Simulation summary

Task: estimate the PBEsol on HSE06 geometries result for Au on Si's site in zinc-blende SiGe (F-43m) (an ordered alloy, charge +1, spin 1, about C1 symmetry, nucleus: Au with 4 Ge at 2.49 to 2.53 Å, part of the defect and with the most spin) (remark: transition-metal guests' couplings missed their lab check; the ground state is unsure; the orbital term is left out, and may be large).
Answer: ¹⁹⁷Au Fermi contact term a_iso -11.1 MHz and axial hyperfine constant b of the ¹⁹⁷Au nucleus (where A∥ = a + 2b) -5.63 MHz

Task: estimate the r2SCAN on HSE06 geometries result for the Au–In complex (Au_{Si}–In_{Si}) in diamond cubic Si (Fd-3m) (charge 0, spin 1, about C3v symmetry, nucleus: Au with 3 Si at 2.40 to 2.41 Å and 1 In at 2.75 Å, part of the defect and with the most spin) (remark: transition-metal guests' couplings missed their lab check; the ground state is unsure; the orbital term is left out, and may be large).
Answer: ¹⁹⁷Au Fermi contact term a_iso -44.2 MHz and axial hyperfine constant b of the ¹⁹⁷Au nucleus (where A∥ = a + 2b) -9.54 MHz

Task: estimate the r2SCAN on HSE06 geometries result for substitutional Au (Au_{C}) in C (Fd-3m) (charge -1, spin 1, about C3v symmetry, nucleus: Au with 6 C at 1.89 to 2.54 Å, part of the defect and with the most spin) (remark: transition-metal guests' couplings missed their lab check; the orbital term is left out, and may be large).
Answer: ¹⁹⁷Au Fermi contact term a_iso -64.8 MHz and axial hyperfine constant b of the ¹⁹⁷Au nucleus (where A∥ = a + 2b) -17.9 MHz

Q: What does DD-PBE0 on HSE06 geometries give for Au at the Ga position (Au_{Ga}) in β-Ga2O3 (C2/m) (charge -1, spin 1/2, on the Ga site with 6 O at a mean 2.00 Å, about C1 symmetry, nucleus: Au with 5 O at 2.09 to 2.42 Å, part of the defect and with the most spin) (remark: transition-metal guests' couplings missed their lab check; the orbital term is left out, and may be large)?
A: The ¹⁹⁷Au Fermi contact term a_iso is -196 MHz and the axial hyperfine constant b of the ¹⁹⁷Au nucleus (where A∥ = a + 2b) is -26.9 MHz.

Task: estimate the HSE06 hybrid DFT result for Au at the Si position (Au_{Si}) in 3C-SiC (F-43m) (3C polytype, charge +2, spin 1/2, about C3v symmetry, nucleus: Au with 4 C at 2.09 to 2.10 Å, part of the defect, 2.1 Å from the atom with the most spin) (remark: transition-metal guests' couplings missed their lab check; the orbital term is left out, and may be large).
Answer: ¹⁹⁷Au Fermi contact term a_iso -74.6 MHz and axial hyperfine constant b of the ¹⁹⁷Au nucleus (where A∥ = a + 2b) 24.0 MHz

Q: What does HSE06 hybrid DFT give for Au at the Hf position (Au_{Hf}) in ordered Hf0.5Zr0.5O2 (Pc) (polar orthorhombic phase, Hf and Zr in alternate (001) planes, charge -2, spin 1/2, about C1 symmetry, nucleus: Au with 4 O at 2.09 to 2.24 Å, part of the defect and with the most spin) (remark: transition-metal guests' couplings missed their lab check; the orbital term is left out, and may be large)?
A: The ¹⁹⁷Au Fermi contact term a_iso is -201 MHz and the axial hyperfine constant b of the ¹⁹⁷Au nucleus (where A∥ = a + 2b) is -26.0 MHz.